Fe<sub>2</sub>Ru<sub>9</sub>Cu (P4/mmm) (at the lattice parameters of Fe<sub>2</sub>Ni<sub>9</sub>Cu) was studied in LDA, where its density of states within about 0.4 eV of the Fermi energy equals 0.893 states/eV per atom.

Within HSE12s, FeCu<sub>12</sub>In<sub>3</sub> (P4/mmm) (+1.5% uniaxial strain parallel to [100]) is found to have a density of states within about 0.4 eV of the Fermi energy of 0.244 states/eV per atom, a spin polarization P close to the Fermi level of -8.35 % and a largest atomic spin magnetic moment of 3.563 μ_B.

Within r²SCAN+D3(BJ), C<sub>14</sub>H<sub>4</sub>Te<sub>12</sub> (P-1) (at the lattice parameters of C<sub>14</sub>H<sub>4</sub>Se<sub>12</sub>) is found to have a density of states within about 0.4 eV of the Fermi energy of 0.123 states/eV per atom.

Fe5NiPt6 (Immm) was studied in GGA-PBEsol (remark: not the ground state), where its density of states within about 0.4 eV of the Fermi energy equals 0.849 states/eV per atom, its spin polarization P close to the Fermi level equals -34.09 % and its largest atomic spin magnetic moment equals 3.008 μ_B.

Within rev-vdW-DF2, Ba5Ga5Sn (P-6m2) (+2.4% biaxial strain in the (0001) plane) is found to have a density of states within about 0.4 eV of the Fermi energy of 0.435 states/eV per atom.

Ba<sub>4</sub>Ag<sub>8</sub>SnBiAs<sub>6</sub> (I-42m) was studied in GGA-PBEsol, where its density of states within about 0.4 eV of the Fermi energy equals 0.311 states/eV per atom.

MoFeIrSi (R3m) was studied in r²SCAN, where its density of states within about 0.4 eV of the Fermi energy equals 0.502 states/eV per atom and its largest atomic spin magnetic moment equals 2.869 μ_B.

Within GGA-PBEsol, Cu2HgSnSSe3 (Aem2) is found to have a density of states within about 0.4 eV of the Fermi energy of 0.178 states/eV per atom and a configurational energy (Cm ordering taken as zero) of 27.40 meV per atom.